niobium disilicide (space group #180), substitutional Ni impurity at the Si site, chemical potentials bounded by the elemental phases or spontaneous vacancy formation, competing compounds not considered
functional: RPBE on r2SCAN geometries
remark: not checked against measurements
dissolution energy of Ni from bulk Ni (Nb-rich): 0.04 eV
dissolution energy of Ni from bulk Ni (Si-rich): 0.83 eV

palladium silicide (space group #189), He in an interstitial position, favoured position for He, neighbours 9 Pd and 2 Si, strong Si relaxation off the ideal lattice, isolated He atom as reference
functional: r2SCAN+rVV10 on rescaled r2SCAN geometries
remark: not checked against measurements
solution energy without ZPE correction: 2.37 eV
solution energy including r2SCAN zero-point energy: 2.45 eV

WSi2 (space group I4/mmm), N trapped at a vacancy of W, N next to 4 Si, including the vacancy's formation, N taken from N2 gas, removed W referred to the pure element
functional: r2SCAN+rVV10 on rescaled r2SCAN geometries
remark: not checked against measurements; vacancy energies converge slowly with the cell's size in this crystal
solution energy without ZPE correction: 3.72 eV
solution energy including r2SCAN zero-point energy: 3.74 eV

Ni2Al3 (space group #164), substitutional Sn impurity at the Al site, lowest-energy inequivalent site
functional: DFT-r2SCAN
remark: not checked against measurements
Sn impurity formation energy, referenced to bulk Sn and bulk Al: 0.69 eV

trimolybdenum silicide (space group #223), substitutional Co impurity at the Si site, chemical potentials bounded by the elemental phases or spontaneous vacancy formation, competing compounds not considered
functional: RPBE on r2SCAN geometries
remark: not checked against measurements
dissolution energy of Co from bulk Co (Mo-rich): 0.21 eV
dissolution energy of Co from bulk Co (Si-rich): 1.43 eV

interstitial Ag in OH-containing a-SiO2 at one OH group per six Si, q = -1 e, Fermi level in mid-gap, arithmetic mean over the global-minimum sites of the cells
functional: PBEsol on r2SCAN geometries
remark: not checked against measurements; the glass is a bond-switching model
dissolution energy relative to bulk Ag: 3.61 eV
E_sol vs. isolated Ag atom: 0.53 eV

molybdenum mononitride (space group #62), substitutional Rh impurity at the N site, chemical potentials bounded by the elemental phases or spontaneous vacancy formation, competing compounds not considered
functional: RPBE on r2SCAN geometries
remark: not checked against measurements; the perfect host can distort, which makes this less sure
dissolution energy of Rh from bulk Rh (Mo-rich): 4.57 eV
dissolution energy of Rh from bulk Rh (N-rich): 5.01 eV

titanium carbide (space group #225), substitutional In impurity at the C site, chemical potentials bounded by the elemental phases or spontaneous vacancy formation, competing compounds not considered
functional: optB86b-vdW on r2SCAN geometries
remark: not checked against measurements
dissolution energy of In from bulk In (Ti-rich): 5.23 eV
dissolution energy of In from bulk In (C-rich): 6.09 eV

NbB2 (space group P6/mmm), Mo on Nb's site
functional: RPBE on r2SCAN geometries
remark: not checked against measurements
Mo impurity formation energy, referenced to bulk Mo and bulk Nb: 1.36 eV

interstitial Rh in OSG (SiCOH) (a quarter of bridging linkages CH2), q = +2 e, Fermi level in mid-gap, arithmetic mean over the global-minimum sites of the cells
functional: HSE06 on r2SCAN geometries
remark: not checked against measurements; the glass is a bond-switching model
E_sol vs. isolated Rh atom: 1.73 eV

titanium monosilicide (space group #62), Cu in an interstitial position
functional: RPBE on r2SCAN geometries
remark: not checked against measurements
dissolution energy of Cu, referenced to bulk Cu: 2.57 eV

TiB2 (space group P6/mmm), Ca on Ti's site, rich limits set by the pure elements or spontaneous vacancies, ignoring other compounds
functional: optB86b-vdW on r2SCAN geometries
remark: not checked against measurements; may not be converged with the cell's size
dissolution energy of Ca from bulk Ca (Ti-rich): 3.81 eV
dissolution energy of Ca from bulk Ca (B-rich): 0.52 eV

copper dialuminide (space group #140), substitutional Sc impurity at the Cu site
functional: RPBE on r2SCAN geometries
remark: not checked against measurements
Sc impurity formation energy, referenced to bulk Sc and bulk Cu: 1.33 eV

trinickel silicide (space group #221), Ta in an interstitial position
functional: PBEsol on r2SCAN geometries
remark: not checked against measurements; a lower, disordered structure isn't counted; it pushes an atom of Ni off its site
dissolution energy of Ta, referenced to bulk Ta: 4.08 eV

W_i in amorphous HfAl2O5, q = 0, ensemble mean over amorphous models, lowest-energy site in each
functional: DD-PBE0 on r2SCAN geometries
remark: not checked against measurements; a learned potential made the glass; the glass settled further in some cells
E_sol vs. isolated W atom: -2.44 eV

tungsten mononitride (space group #221), substitutional vanadium impurity at the W site, chemical potentials bounded by the elemental phases or spontaneous vacancy formation, competing compounds not considered
functional: PBEsol on r2SCAN geometries
remark: not checked against measurements
dissolution energy of V from bulk V (W-rich): -0.61 eV
dissolution energy of V from bulk V (N-rich): -1.70 eV